Calculated properties

compound, symmetry, system, method, remark, result
amorphous Si₄₂C₁₀O₆₄ cell representing H-free SiOC with 9 at.% C, -, "reaction Si-C + CH3OH → Si-OCH3 + H-C of one molecule with one Si-C bond, one site selected for low TS energy, d(Si–C) = 1.94 Å, attacked Si with 3 O and 1 C neighbors, leaving C with 4 Si, ∠Si–C–Si = 106°, 110°, 114° from the attacked bond", rev-vdW-DF2 on r2SCAN+rVV10 geometries, the same calculation in r2SCAN+rVV10 missed its lab check on reaction energies; the glass is a bond-switching model, "reaction energy (from the free gas and the empty glass, negative if favourable) -0.94 eV"
Al(N(CH3)2)2(Me-amd) adsorbed on Al-terminated NiAl(100), -, "Me-amd: N,N'-dimethylacetamidinate", detailed balance with unit sticking on optB88-vdW//rev-vdW-DF2, the same calculation in rev-vdW-DF2 missed its lab check on binding energies, log10 of the desorption rate constant in s⁻¹ (200 °C) -20.6; log10 of the desorption rate constant in s⁻¹ (300 °C) -13.0; log10 of the desorption rate constant in s⁻¹ (400 °C) -7.6
regular Sn-Al bond with added F near the interface of amorphous Al2O3 on SnO(001), -, "SnO side of interface 1, d = 0.7 Å", HSE06+D3(BJ), one site in one model; the passivant doesn't stay bonded at the defect; not checked against measurements, "passivation reaction energy (negative if exothermic) exchanging atoms with F2 molecules (Fermi level at mid-gap of SnO) -3.56 eV; passivation reaction energy (negative if exothermic) from HF, releasing 1/2 H2 (Fermi level at mid-gap of SnO) -0.66 eV"
hydroxylated MgO(111) surface (13.1 bridging OH per nm²) after substitution of 3.3 OH per nm² with Br, -, "reaction OH(surface) + 1/2 Br2(g) → Br(surface) + 1/2 O2(g) + 1/2 H2(g), in-plane supercell area: 0.92 nm2", HSE06//r2SCAN+rVV10, not checked against measurements, mean reaction energy (from zero up to this coverage) 1.97 eV
orthorhombic TiSi₂, Cmcm, migration of the He interstitial, r²SCAN, not checked against measurements; reaching this path from the most stable site may cost more, migration barrier for diffusion along [001] (without zero-point energy) 0.82 eV; migration barrier for diffusion along [001] (with zero-point energy) 0.77 eV
NbAs, I41md, "free-standing 2.95 nm thick (001) film, 20 atomic layers, unlike faces with the top one Nb-terminated, with 8.3 F atoms/nm² adsorbed in an ordered layer on the top face, 300 K, current along the less conductive in-plane <100> axis", r²SCAN, not checked against measurements, ballistic conductance per width (Fermi level shifted by -0.2 eV) 9.29 G₀/nm; ballistic conductance per width (Fermi level shifted by -0.1 eV) 7.17 G₀/nm; ballistic conductance per width (Fermi level shifted by +0.1 eV) 4.28 G₀/nm; ballistic conductance per width (Fermi level shifted by +0.2 eV) 4.57 G₀/nm
gaseous Rh(MeCp)2, -, name: bis(methylcyclopentadienyl)rhodium, G0W0@ωB97X-D3(BJ)//ωB97X-D3(BJ), not checked against measurements, "binding energy of occupied level 1 (counted from the highest, with levels of like energy grouped) 4.8 eV; binding energy of occupied level 2 (counted from the highest, with levels of like energy grouped) 7.8 eV; binding energy of occupied level 3 (counted from the highest, with levels of like energy grouped) 8.0 eV; binding energy of occupied level 4 (counted from the highest, with levels of like energy grouped) 8.1 eV; binding energy of occupied level 5 (counted from the highest, with levels of like energy grouped) 8.2 eV; binding energy of occupied level 6 (counted from the highest, with levels of like energy grouped) 8.4 eV"
"3C-SiC(001)-2×1, otherwise covered with H", -, "reaction H(g) + NH2* → NH* + H2(g) (abstraction by a radical) at a surface Si atom, adjacent Si-H group, surface supercell of 1.52 nm²", HSE06-D3(BJ)//r2SCAN+rVV10, not checked against measurements, "reaction energy (from the separated reactants to the separated products) 0.09 eV; reaction energy (from the separated reactants to the adsorbed products, before desorption) 0.01 eV; desorption energy of the gaseous product 0.08 eV"
O vacancy with 2 N in place of 2 O beside it near the interface of amorphous Al₂O₃ on amorphous In₃GaZn₂O₈, -, at a depth of 0.4 Å in amorphous In₃GaZn₂O₈ from interface 1, r²SCAN, one site in one model; shallow levels aren't counted; involves a charge at which two N have bonded as N2 or its anion; includes a wider rearrangement of the stack, stable charge with the Fermi level at the VBM of amorphous In3GaZn2O8 6 e
"Al at the Ir/TaN coincidence phase boundary, (111) plane of Ir against the N-terminated (0001) plane of WC-type TaN", -, "1.02 nm² of interface per solute atom, surface cell ratio 16:13, relative rotation 13.9°, residual TaN strain 2.7% / 2.7%", r²SCAN, "not checked against measurements; an idealized interface, with no sites tried inside the TaN; the fracture surfaces are metastable", free-surface segregation energy from a substitutional site in bulk Ir (negative if bound) (solute on the Ir fracture surface) -0.63 eV
orthorhombic ZrSi₂, Cmcm, "Ar in an interstitial position (Arᵢ), most stable position, referenced to gas-phase Ar", RPBE on rescaled r2SCAN geometries, not checked against measurements, solution energy (without zero-point energy) 8.39 eV; solution energy (with zero-point energy from r2SCAN) 8.44 eV
pristine Si₀.₅Ge₀.₅(100) with buckled dimers in a p(2×2) arrangement, -, "Cl atom (bonded to Zr, and to Si of the surface; one of 2 alike) of intact adsorbed ZrCl4, surface coverage 0.82 nm⁻²", r2SCAN on r2SCAN+rVV10 geometries, one random arrangement of the alloy, "Bader charge of Cl (ground state) -0.71 e; Bader charge of Cl (with the core hole, counting its charge) -0.05 e; adsorbate's gain of Bader electrons with the core hole (which overstates the charge transfer) 0.26"
pristine (001) facet of m-HfO₂, -, "surface Hf atom (bonded to 6 O, and to Cl of the adsorbate; 1.1 Å below the adsorbate-free surface's top heavy atom; one of 2 alike) beside intact adsorbed AlCl3, surface coverage 0.95 nm⁻²", r2SCAN+rVV10, "the surface is metastable, as it has a lower form; at best metastable, as a reacted form is lower", shortest bond length Hf-O 1.96 Å; longest bond length Hf-O 2.51 Å; bond length Hf-Cl (to the adsorbate) 3.06 Å
"V_Ga close to the coherent Al₀.₅Ga₀.₅N/GaN(0001) heterointerface, Al₀.₅Ga₀.₅N strained to GaN", -, "4.1 Å deep on the Al₀.₅Ga₀.₅N side of interface 1 with Ga-polar (0001) GaN, 4 N neighbours", HSE, one site in one model; the defect moves or rebonds away from this site; this method missed its lab check, isotropic N-14 hyperfine coupling of the atom with the most spin (charge state +4) 28.2 MHz
H interstitial defect near the Al₂O₃–Al₀.₂₅Ga₀.₇₅N(0001) interface, -, "a-Al₂O₃ on N-face Al₀.₂₅Ga₀.₇₅N(0001̄), interface 2, 2.1 Å into the a-Al₂O₃, 1 O neighbours for q = +1, 2 Al for q = -1", HISS, one site in one model; one charge is only metastable; the same calculation in HSE06 missed its lab check, transition level above valence band of Al0.25Ga0.75N (+1/0) 4.82 eV
(110) CuCl surface, -, "ligand transfer Cl* + Si(CH3)3(NMe2) → NMe2* + SiCl(CH3)3, which hands NMe2 to a top Cu atom (originally bonded to 3 Cl), in-plane supercell area: 1.60 nm2", r2SCAN+rVV10, "the whole slab distorted, so it may not be the real surface", zero-point correction to the activation barrier (from the adsorbed state) -0.02 eV; zero-point correction to the transition-state energy (relative to the separated reactants) -0.01 eV; zero-point correction to the adsorption energy before reaction 0 eV
α-Al₂O₃, -, "Fe in an interstitial position (Feᵢ), M_tot = 2 μ_B at q = +4, M_tot = 1 μ_B at q = +3", r²SCAN, an unsure charge correction; one charge would lose its carrier to a band; such values missed their lab check, emission width at 0 K (electron capture at charge +4) 0.68 eV
amorphous indium zinc oxide with an atomic In:Zn ratio of 5:1, -, "O atom (bonded to 4 In; 2.80 Å from the defect) at interstitial H (charge -1; as H on metal; nearest metals In at 1.8 Å, In at 2.2 Å, In at 2.8 Å, In at 3.0 Å and In at 3.3 Å)", r²SCAN, "not checked against measurements; a learned potential made the glass; the structure isn't a minimum in HSE06; usually not the lowest form at this charge; without the cell's charged background, about 0.2 eV higher per unit of positive charge; with the core hole its sign may differ", initial-state O 1s binding-energy shift (relative to its element's mean in the defect-free film) 0.03 eV; initial-state O 1s binding-energy shift (relative to the same atom without the defect) -0.20 eV
vapor-phase conversion of SiHCl(CH₃)₂ and SiH₄ into SiH₂ClCH₃ and SiH₃CH₃ by exchange of ligands, -, -, transition-state theory with Eckart tunneling on PW6B95-D3(BJ)//ωB97X-D3(BJ), not checked against measurements, "log10 of the rate constant in cm³ molecule⁻¹ s⁻¹ (100 °C, high-pressure limit) -50.9; log10 of the rate constant in cm³ molecule⁻¹ s⁻¹ (200 °C, high-pressure limit) -43.1; log10 of the rate constant in cm³ molecule⁻¹ s⁻¹ (300 °C, high-pressure limit) -38.0; log10 of the rate constant in cm³ molecule⁻¹ s⁻¹ (400 °C, high-pressure limit) -34.4"
Co(0001) (clean surface), -, "O atom (bonded to 3 Co of the surface; one of 2 alike) of the adsorbed product of the step O2 → O* + O* (O2 dissociates at its O-O bond), surface coverage 1.19 nm⁻²", r2SCAN on r2SCAN+rVV10 geometries, the product may have lower forms, "Bader charge of O (ground state) -0.95 e; Bader charge of O (with the core hole, counting its charge) -0.70 e; local spin moment of O (ground state) 0.23 μB; local spin moment of O (with the core hole) 0.10 μB; adsorbate's gain of Bader electrons with the core hole (which overstates the charge transfer) 0.77"
regular O atom (as a self-trapping site) near the interface of amorphous HfO2 on amorphous SiO2, -, "0.6 Å deep in the a-HfO₂ layer measured from interface 2, bonded to 1 Hf and 1 Si", HISS, one site in one model; shallow levels aren't counted, stable charge with the Fermi level at the VBM of amorphous HfO2 1 e; stable charge with the Fermi level at the CBM of amorphous HfO2 0.00 e
"As substituting for Si at the coincidence NiSi₂–TiN interface (Si-terminated NiSi₂(111), N-terminated TiN(111))", -, "substituting at the most open Si lattice site, areal density one solute per 0.88 nm², 7:12 cell matching, rotation angle 10.9°, TiN in-plane strains of -2.8% and -2.8%", r²SCAN, "not checked against measurements; an idealized interface, with no sites tried inside the TiN", segregation energy from a substitutional site in bulk NiSi2 (negative if bound) -0.45 eV
wurtzite Ga₀.₆₇Sc₀.₃₃N(0001) thin-film capacitor with its top and bottom Cu(111) electrodes shorted together, -, "film: 8 cation layers, single domain, alloy ordering: zigzag minority-cation chains, electrodes: FCC Cu strained to film, interfaces: abrupt", r2SCAN+rVV10, not checked against measurements, out-of-plane electric field in the film (negative if it opposes the polarization) 0.1 MV/cm
the aqueous half-reaction [WO2Cl2(OH)2]²⁻ + H⁺ + e⁻ ⇌ [WOCl2(OH)3]²⁻, -, -, r2SCAN-D4/SMD//B3LYP-D4 with 12 explicit outer waters, the method's mean absolute error on like measurements is 0.30 V, standard reduction potential vs SHE -0.76 V